Computed values

When the surface reaction CH2C(O)CHCHCHCH_ads → CH2C(O)CHCHCHC_ads + H_ads on single-crystal Pt(111) is calculated with harmonic transition-state theory on optB88-vdW//rev-vdW-DF2 (remark: the same calculation in rev-vdW-DF2 missed its lab check on barriers), the log10 of the forward rate coefficient in s⁻¹ at 200 °C is 4.6, the log10 of the forward rate coefficient in s⁻¹ at 300 °C is 6.1, the log10 of the forward rate coefficient in s⁻¹ at 400 °C is 7.2 and the log10 of the backward rate constant in site⁻¹ s⁻¹ at 300 °C and unit coverages is 7.1. When the reaction CH3CCHC(CH3)O* → CH3CCHCCH3* + O* on Al/Cu-terminated θ-CuAl2(101) is calculated with harmonic transition-state theory on RPBE//rev-vdW-DF2 (remark: the surface itself rearranges), the log10 of the forward rate coefficient in s⁻¹ at 200 °C is 11.4, the log10 of the forward rate coefficient in s⁻¹ at 300 °C is 11.9, the log10 of the forward rate coefficient in s⁻¹ at 400 °C is 12.2 and the log10 of the backward rate constant in site⁻¹ s⁻¹ at 300 °C and unit coverages is 1.3. We ran harmonic transition-state theory on r²SCAN+rVV10//rev-vdW-DF2 on the reaction RhCl(CO)2* → Rh(CO)2* + Cl* on Rh(211) precovered with 7.5 CO per nm² (1.07 nm² cell) (remark: the same calculation in rev-vdW-DF2 missed its lab check on clean surfaces' barriers; the slab's lower magnetic state isn't used; may be too fast, as any rise to the separated fragments isn't counted) and found that its log10 of the forward rate coefficient in s⁻¹ at 200 °C is 6.3, its log10 of the forward rate coefficient in s⁻¹ at 300 °C is 7.5 and its log10 of the forward rate coefficient in s⁻¹ at 400 °C is 8.3. We ran harmonic transition-state theory on rev-vdW-DF2 on the reaction Hf(CH3O)(MeCp)2* → Hf(MeCp)2* + CH3O* on Hf/N-terminated HfN(100) (remark: this method missed its lab check on barriers) and found that its log10 of the forward rate coefficient in s⁻¹ at 200 °C is 2.6, its log10 of the forward rate coefficient in s⁻¹ at 300 °C is 4.5, its log10 of the forward rate coefficient in s⁻¹ at 400 °C is 5.8 and its log10 of the backward rate constant in site⁻¹ s⁻¹ at 300 °C and unit coverages is 5.0. When the reaction Al(N(CH3)2)3* → Al(N(CH3)2)2* + N(CH3)2* on Al-terminated RuAl(100) precovered with 1.9 chd per nm² (1.61 nm² cell, chd: 1,3-cyclohexadiene) is calculated with harmonic transition-state theory on rev-vdW-DF2 (remark: this method missed its lab check on clean surfaces' barriers; the layer rearranges into a higher form than its reference, and a lower one may exist; may be too fast, as any rise to the separated fragments isn't counted), the log10 of the forward rate coefficient in s⁻¹ at 200 °C is 5.8, the log10 of the forward rate coefficient in s⁻¹ at 300 °C is 7.0, the log10 of the forward rate coefficient in s⁻¹ at 400 °C is 7.9 and the log₁₀ of the reaction probability per gas-surface collision at 300 °C, without blocking by the layer is -3.5. When the reaction Mo((CH3)3CN)2Cl2* → Mo((CH3)3CN)2Cl* + Cl* on Mo(110) precovered with 14.3 Al per nm² (slab cell with a surface area of 1.75 nm²) is calculated with harmonic transition-state theory on r²SCAN+rVV10//rev-vdW-DF2 (remark: the same calculation in rev-vdW-DF2 missed its lab check on clean surfaces' barriers; an adsorbed state may be short-lived; it may split as it lands; may be too fast, as any rise to the separated fragments isn't counted), the log10 of the forward rate coefficient in s⁻¹ at 200 °C is 12.5, the log10 of the forward rate coefficient in s⁻¹ at 300 °C is 12.6 and the log10 of the forward rate coefficient in s⁻¹ at 400 °C is 12.7. We ran harmonic transition-state theory on RPBE//rev-vdW-DF2 on the elementary reaction MoF6(ads) + SiCl3(ads) → MoF5(ads) + SiCl3F(ads) on Si-terminated hex-MoSi2(10-11) (remark: the surface itself rearranges; only an estimate, as no saddle converged; further bonds break past the saddle) and found that its common logarithm of the rate constant of the forward reaction in s⁻¹ per site, at 200 °C and unit coverages is -0.3, its common logarithm of the rate constant of the forward reaction in s⁻¹ per site, at 300 °C and unit coverages is 1.8, its common logarithm of the rate constant of the forward reaction in s⁻¹ per site, at 400 °C and unit coverages is 3.4 and its log10 of the backward rate constant in site⁻¹ s⁻¹ at 300 °C and unit coverages is -1.5. When the reaction WBr5* + Si* → WBr4* + SiBr* on Si-terminated tetragonal WSi2(112) precovered with 14.5 Si per nm² (slab cell with a surface area of 1.24 nm²) is calculated with harmonic transition-state theory on RPBE//rev-vdW-DF2 (remark: it may split as it lands; the surface itself rearranges; the search may have missed a lower arrangement of the layer; only an estimate, as no saddle converged; may be too fast, as any rise to the separated fragments isn't counted), the common logarithm of the rate constant of the forward reaction in s⁻¹ per site, at 200 °C and unit coverages is -2.1, the common logarithm of the rate constant of the forward reaction in s⁻¹ per site, at 300 °C and unit coverages is 0.5 and the common logarithm of the rate constant of the forward reaction in s⁻¹ per site, at 400 °C and unit coverages is 2.3. When the bond-breaking step CH3CH2OH* → CH2CH2OH* + H* on chlorine-precovered iridium (111), 7.8 Cl nm⁻² (slab cell with a surface area of 1.03 nm²) is calculated with harmonic transition-state theory on rev-vdW-DF2 (remark: this method missed its lab check on clean surfaces' barriers; the layer rearranges into a higher form than its reference, and a lower one may exist; the barrier may be too high, as the path starts above the reactants' lowest state; the search may have missed a lower arrangement of the layer), the log10 of the forward rate coefficient in s⁻¹ at 200 °C is -1.8, the log10 of the forward rate coefficient in s⁻¹ at 300 °C is 0.5, the log10 of the forward rate coefficient in s⁻¹ at 400 °C is 2.1 and the log10 of the backward rate constant in site⁻¹ s⁻¹ at 300 °C and unit coverages is 9.3. When the reaction IrH(PF3)4* → IrH(PF3)3* + PF3* on Si-terminated IrSi(011) (axes b < a < c) is calculated with harmonic transition-state theory on r²SCAN+rVV10//rev-vdW-DF2 (remark: the same calculation in rev-vdW-DF2 missed its lab check on barriers), the log10 of the forward rate coefficient in s⁻¹ at 200 °C is 11.6, the log10 of the forward rate coefficient in s⁻¹ at 300 °C is 11.8, the log10 of the forward rate coefficient in s⁻¹ at 400 °C is 12.0 and the log10 of the backward rate constant in site⁻¹ s⁻¹ at 300 °C and unit coverages is -8.5. When Al(CH3CH(CH2)CH3)2(CH2CHCH2)(a) → Al(CH3CH(CH2)CH3)(CH2CHCH2)(a) + CH3CH(CH2)CH3(a) on Ni2Al3(10-11), Al-terminated is calculated with harmonic transition-state theory on rev-vdW-DF2 (remark: this method missed its lab check on barriers; the barrier may be too low, as DFT didn't follow the whole path), the log10 of the forward rate coefficient in s⁻¹ at 200 °C is 9.3, the log10 of the forward rate coefficient in s⁻¹ at 300 °C is 9.8, the log10 of the forward rate coefficient in s⁻¹ at 400 °C is 10.2, the log10 of the backward rate constant in site⁻¹ s⁻¹ at 300 °C and unit coverages is 4.5 and the log10 of the probability of reaction per surface impingement from the gas at 300 °C is 0.0. We ran harmonic transition-state theory on rev-vdW-DF2 on CH3C* dissociating to CH2C* + H* on Al/Cu-terminated η2-CuAl(001) (b < c < a) (remark: this method missed its lab check on barriers) and found that its log10 of the forward rate coefficient in s⁻¹ at 200 °C is 0.0, its log10 of the forward rate coefficient in s⁻¹ at 300 °C is 2.1, its log10 of the forward rate coefficient in s⁻¹ at 400 °C is 3.6 and its log10 of the backward rate constant in site⁻¹ s⁻¹ at 300 °C and unit coverages is 5.3.